Calculated properties

Task: estimate the r²SCAN+rVV10//rev-vdW-DF2 result for the reaction Al(hfac)(CH3)2* → Al(CH3)2* + hfac* on Rh(111) (hfac: hexafluoroacetylacetonate) (remark: the same calculation in rev-vdW-DF2 missed its lab check; a bond is so stretched that an adsorbate may be little more than its pieces; DFT didn't follow the whole path; the slab's lower magnetic state isn't used).
Answer: activation barrier from the adsorbed reactant 1.17 eV

Task: estimate the rev-vdW-DF2 result for the reaction Ru(cymene)(tmm)* → Ru(CH2C(CH)CH2)(cymene)* + H* on Ru(0001) precovered with 5.0 H per nm² (1.59 nm² cell, cymene: p-cymene, tmm: trimethylenemethane) (remark: this method missed its lab check on clean surfaces' barriers; the search may have missed a lower arrangement of the layer).
Answer: activation barrier from the adsorbed reactant 0.65 eV

Q: What does rev-vdW-DF2 give for the dissociation of adsorbed BH3 into adsorbed BH2 and H on (CH3)3CN-precovered Mo(110) (2.9 (CH3)3CN per nm²) (1.75 nm² cell) (remark: this method missed its lab check on clean surfaces' barriers; the barrier may be too high, as the path starts above the reactants' lowest state)?
A: The activation barrier from the adsorbed reactant is 0.43 eV and the reverse activation barrier from the separately adsorbed products is 0.68 eV.

Q: What does r²SCAN+rVV10//rev-vdW-DF2 give for CH3NH2* dissociation to CH2NH2* + H* over ε-TaN(10-11) with N termination (remark: the same calculation in rev-vdW-DF2 missed its lab check)?
A: The activation barrier from the adsorbed reactant is 0.97 eV and the energy of the transition state relative to the gas-phase reactant is -1.07 eV.

Task: estimate the optB88-vdW//rev-vdW-DF2 result for the reaction SiCl2I2* → SiCl2I* + I* on Si-terminated TiSi(210) (axes b < c < a) (remark: the same calculation in rev-vdW-DF2 missed its lab check; an adsorbate has partly split; the barrier may be too low, as DFT didn't follow the whole path; it probably has a faster way to split).
Answer: activation barrier from the adsorbed reactant 0.01 eV

Task: estimate the RPBE//rev-vdW-DF2 result for CH2OH_ad → CH2_ad + OH_ad on NiSi(010) (Ni/Si-term., b < a < c).
Answer: activation barrier from the adsorbed reactant 0.44 eV

Q: What does RPBE//rev-vdW-DF2 give for the reaction HCN* → CN* + H* on Al-terminated γ-TiAl(110)?
A: The activation barrier from the adsorbed reactant is 1.08 eV and the energy of the transition state relative to the gas-phase reactant is -0.57 eV.

Task: estimate the RPBE//rev-vdW-DF2 result for Al(CH3)3* → Al(CH3)2* + CH3* on Al/Ni-terminated NiAl(110).
Answer: activation barrier from the adsorbed reactant 0.19 eV and energy of the transition state relative to the gas-phase reactant 0.24 eV

Q: What does optB88-vdW//rev-vdW-DF2 give for dissociation of adsorbed SiCl2I into SiClI* and Cl* on Si-terminated C54 TiSi2(111) (remark: the same calculation in rev-vdW-DF2 missed its lab check)?
A: The activation barrier from the adsorbed reactant is 0.25 eV.

Q: What does RPBE//rev-vdW-DF2 give for the reaction MoH(NH2)Cp2* → Mo(NH2)Cp2* + H* on Mo/N-terminated β-Mo2N(001)?
A: The activation barrier from the adsorbed reactant is 0.49 eV.

Task: estimate the rev-vdW-DF2 result for HCO* → CH* + O* on the Si-terminated NbSi2(10-12) surface (remark: this method missed its lab check).
Answer: activation barrier from the adsorbed reactant 0.34 eV

Q: What does r²SCAN+rVV10//rev-vdW-DF2 give for HF* + * → F* + H* on Si-terminated Mo3Si(110), with * a surface site (remark: the same calculation in rev-vdW-DF2 missed its lab check)?
A: The activation barrier from the adsorbed reactant is 0.40 eV and the energy of the transition state relative to the gas-phase reactant is 0.09 eV.

Task: estimate the rev-vdW-DF2 result for the dissociation of Al(CH3CH(CH2)CH3)3Cl* into Al(CH3CH(CH2)CH3)2Cl* and CH3CH(CH2)CH3* on Al-terminated RuAl(100) (remark: this method missed its lab check; only an estimate, as no saddle converged).
Answer: activation barrier from the adsorbed reactant 0.79 eV

Q: What does RPBE//rev-vdW-DF2 give for Hf(NH)Br2* → HfBr2* + NH* on Hf/N-terminated HfN(100) (remark: the program warned about an electronic state)?
A: The activation barrier from the adsorbed reactant is 2.08 eV.

Q: What does r²SCAN+rVV10//rev-vdW-DF2 give for the decomposition of surface-bound HCOOH to surface-bound CHOH and oxygen adatom on W(110) (remark: the same calculation in rev-vdW-DF2 missed its lab check)?
A: The activation barrier from the adsorbed reactant is 0.35 eV and the energy of the transition state relative to the gas-phase reactant is -1.77 eV.

Task: estimate the r²SCAN+rVV10//rev-vdW-DF2 result for the reaction Si2H6* → 2 SiH3* on Si-terminated NiSi2(111) precovered with 3.3 acac per nm² (1.54 nm² cell, acac: acetylacetonate) (remark: the same calculation in rev-vdW-DF2 missed its lab check on clean surfaces' barriers).
Answer: activation barrier from the adsorbed reactant 1.39 eV, reverse activation barrier from the separately adsorbed products 2.22 eV and energy of the transition state relative to the gas-phase reactant 1.10 eV

Task: estimate the rev-vdW-DF2 result for the elementary step CH3NH* + * → CH3* + NH* on Co(0001) (remark: this method missed its lab check).
Answer: activation barrier from the adsorbed reactant 1.14 eV

Q: What does optB88-vdW//rev-vdW-DF2 give for the elementary step Ir(cyclo[C(CHCH3)CHCHCHCH])* → Ir* + cyclo[C(CHCH3)CHCHCHCH]* over IrAl(110) with mixed Al/Ir termination (remark: the same calculation in rev-vdW-DF2 missed its lab check; a much lower path may exist)?
A: The activation barrier from the adsorbed reactant is 1.29 eV.

Q: What does r²SCAN+rVV10//rev-vdW-DF2 give for the surface reaction Al(CH3CH(CH2)CH3)2Cl(ads) → Al(CH3CH(CH2)CH3)Cl(ads) + CH3CH(CH2)CH3(ads) on Al3Ta(110) with Al termination (remark: the same calculation in rev-vdW-DF2 missed its lab check; a pose with a barely broken bond is lower; the top lies below the separated reactants or products)?
A: The activation barrier from the adsorbed reactant is 0.12 eV.

Q: What does r²SCAN+rVV10//rev-vdW-DF2 give for the fragmentation of surface-bound Al(CH3)2Cl into Al(CH3)Cl and CH3 adsorbates on Al-terminated θ-CuAl2(001) after preadsorption of 6.8 × 10¹⁴ CH3/cm² (1.46 nm² cell) (remark: the same calculation in rev-vdW-DF2 missed its lab check on clean surfaces' barriers; the surface itself rearranges; the layer rearranges into a higher form than its reference, and a lower one may exist)?
A: The activation barrier from the adsorbed reactant is 0.95 eV and the energy of the transition state relative to the gas-phase reactant is 0.33 eV.

Task: estimate the r²SCAN+rVV10//rev-vdW-DF2 result for the elementary step CH3C(N)NCO* + * → CH3CN* + NCO* on Cu(111) (remark: the same calculation in rev-vdW-DF2 missed its lab check).
Answer: activation barrier from the adsorbed reactant 0.52 eV

Q: What does rev-vdW-DF2 give for the decomposition of surface-bound CH3CHCH2 to surface-bound CH3CHCH and hydrogen adatom on Ir(111) (remark: this method missed its lab check)?
A: The activation barrier from the adsorbed reactant is 0.25 eV and the energy of the transition state relative to the gas-phase reactant is -1.11 eV.

Task: estimate the rev-vdW-DF2 result for the bond-breaking step that turns adsorbed CH3C(CH3)NCCH into adsorbed CH3C(CH2)NCCH plus hydrogen adatom on Co/Si-terminated CoSi(100) (remark: this method missed its lab check).
Answer: activation barrier from the adsorbed reactant 0.41 eV and energy of the transition state relative to the gas-phase reactant -2.23 eV

Q: What does optB88-vdW//rev-vdW-DF2 give for the surface reaction SiCl4* → SiCl3* + Cl* on the Si-terminated IrSi(011) surface (axes b < a < c) (remark: the same calculation in rev-vdW-DF2 missed its lab check)?
A: The activation barrier from the adsorbed reactant is 0.88 eV and the energy of the transition state relative to the gas-phase reactant is 0.33 eV.

Q: What does optB88-vdW//rev-vdW-DF2 give for the reaction CoCp(CO)* → Co(CO)* + (Cp)* on Si-terminated CoSi2(111) (remark: the same calculation in rev-vdW-DF2 missed its lab check)?
A: The activation barrier from the adsorbed reactant is 0.30 eV.

Q: What does r²SCAN+rVV10//rev-vdW-DF2 give for *C2H2 → *CHC + *H on t-MoSi2(112) (tetragonal phase, Si-terminated) (remark: the same calculation in rev-vdW-DF2 missed its lab check)?
A: The activation barrier from the adsorbed reactant is 1.05 eV and the energy of the transition state relative to the gas-phase reactant is -1.54 eV.

Q: What does rev-vdW-DF2 give for the reaction AlH2(N(CH3)3)* → AlH(N(CH3)3)* + H* on Al-terminated Al3Ti(110) (remark: this method missed its lab check)?
A: The activation barrier from the adsorbed reactant is 0.42 eV.

Q: What does optB88-vdW//rev-vdW-DF2 give for Ti(NH)Cl4* → TiCl4* + NH* on N/Ti-terminated TiN(100) (remark: the same calculation in rev-vdW-DF2 missed its lab check; the barrier may be too low, as DFT didn't follow the whole path)?
A: The activation barrier from the adsorbed reactant is 1.99 eV.

Q: What does rev-vdW-DF2 give for the reaction Al(N(CH3)2)2(EtCp)* → Al(N(CH3)2)2* + (EtCp)* on Al/Co-terminated CoAl(110) (remark: this method missed its lab check)?
A: The activation barrier from the adsorbed reactant is 0.45 eV and the energy of the transition state relative to the gas-phase reactant is -2.96 eV.

Q: What does r²SCAN+rVV10//rev-vdW-DF2 give for SiClF2* → SiF2* + Cl* on the Si-terminated TaSi2(10-12) surface (remark: the same calculation in rev-vdW-DF2 missed its lab check)?
A: The activation barrier from the adsorbed reactant is 0.29 eV.

Q: What does rev-vdW-DF2 give for the surface reaction SiCl2N(CH3)2* → SiClN(CH3)2* + Cl* on the Si-terminated PtSi(011) surface (axes b < a < c) (remark: this method missed its lab check)?
A: The activation barrier from the adsorbed reactant is 0.53 eV.